When orthorhombic La₂Ti₂O₇ (Cmc2₁) is calculated with r2SCAN meta-GGA (remark: signs depend on the cell's orientation), the second-harmonic coefficient (d33) is 9.21 pm/V, the second-harmonic coefficient (d31) is 7.02 pm/V and the second-harmonic coefficient (d32) is -1.24 pm/V.
When Zr₃SnO₈ (P-43m) is calculated with r2SCAN meta-GGA (remark: signs depend on the cell's orientation), the second-harmonic coefficient (d14) is -4.61 pm/V.
We ran r2SCAN meta-GGA on ordered PbZr₀.₈Ti₀.₂O₃ (Cm) (remark: signs depend on the cell's orientation) and found that its second-harmonic coefficient (d11) is -6.14 pm/V, its second-harmonic coefficient (d13) is -4.89 pm/V, its second-harmonic coefficient (d32) is 2.87 pm/V, its second-harmonic coefficient (d33) is 1.59 pm/V, its second-harmonic coefficient (d12) is 1.50 pm/V and its second-harmonic coefficient (d31) is 0.26 pm/V.
We ran r2SCAN meta-GGA on BaMg₃(CO₃)₄ (R32) (remark: signs depend on the cell's orientation) and found that its second-harmonic coefficient (d11) is 1.45 pm/V.
We ran r2SCAN meta-GGA on Ca₃Ga₄O₉ (Cmm2) (remark: signs depend on the cell's orientation) and found that its second-harmonic coefficient (d32) is -0.59 pm/V, its second-harmonic coefficient (d33) is 0.58 pm/V and its second-harmonic coefficient (d31) is -0.10 pm/V.
When AgGa₅S₈ (P-42m) is calculated with r2SCAN meta-GGA (remark: signs depend on the cell's orientation), the second-harmonic coefficient (d14) is -13.1 pm/V.
When ZnInGaSe₂S₂ (C2) is calculated with r2SCAN meta-GGA (remark: signs depend on the cell's orientation), the second-harmonic coefficient (d16) is -24.8 pm/V, the second-harmonic coefficient (d23) is 24.7 pm/V, the second-harmonic coefficient (d14) is -3.64 pm/V and the second-harmonic coefficient (d22) is -3.17 pm/V.
When Ga₅O₇(OH) (P6₃mc) is calculated with r2SCAN meta-GGA (remark: signs depend on the cell's orientation), the second-harmonic coefficient (d33) is -0.61 pm/V and the second-harmonic coefficient (d31) is 0.16 pm/V.
We ran r2SCAN meta-GGA on Ag₂CdSiSeS₃ (Cm) (remark: signs depend on the cell's orientation) and found that its second-harmonic coefficient (d31) is 11.1 pm/V, its second-harmonic coefficient (d32) is -6.16 pm/V, its second-harmonic coefficient (d13) is 5.46 pm/V, its second-harmonic coefficient (d11) is 3.26 pm/V, its second-harmonic coefficient (d33) is 1.31 pm/V and its second-harmonic coefficient (d12) is 1.29 pm/V.
We ran r2SCAN meta-GGA on LaSnF₇ (P2₁) (remark: signs depend on the cell's orientation) and found that its second-harmonic coefficient (d22) is -0.34 pm/V, its second-harmonic coefficient (d23) is 0.08 pm/V, its second-harmonic coefficient (d16) is 0.08 pm/V and its second-harmonic coefficient (d14) is 0.08 pm/V.
When TiPtSi (F-43m) is calculated with r2SCAN meta-GGA (remark: signs depend on the cell's orientation), the second-harmonic coefficient (d14) is 28.3 pm/V.
When AlPSe3S (P1) is calculated with r2SCAN meta-GGA (remark: signs depend on the cell's orientation), the second-harmonic coefficient (d23) is -3.83 pm/V, the second-harmonic coefficient (d16) is 3.06 pm/V, the second-harmonic coefficient (d12) is -1.93 pm/V and the second-harmonic coefficient (d33) is 1.65 pm/V.
When wurtzite MgTe is calculated with r2SCAN meta-GGA (remark: signs depend on the cell's orientation), the second-harmonic coefficient (d33) is 9.35 pm/V and the second-harmonic coefficient (d31) is -4.90 pm/V.
We ran r2SCAN meta-GGA on Ca₂MgP₂ (Cmc2₁) (remark: signs depend on the cell's orientation) and found that its second-harmonic coefficient (d32) is -8.10 pm/V, its second-harmonic coefficient (d31) is 2.61 pm/V and its second-harmonic coefficient (d33) is -1.76 pm/V.
When La(CO₃)F (P-62m) is calculated with r2SCAN meta-GGA (remark: signs depend on the cell's orientation), the second-harmonic coefficient (d11) is 0.89 pm/V.
We ran r2SCAN meta-GGA on CaZrGe2O7 (C2) (remark: signs depend on the cell's orientation) and found that its second-harmonic coefficient (d14) is -0.97 pm/V, its second-harmonic coefficient (d23) is 0.95 pm/V, its second-harmonic coefficient (d16) is -0.64 pm/V and its second-harmonic coefficient (d22) is -0.55 pm/V.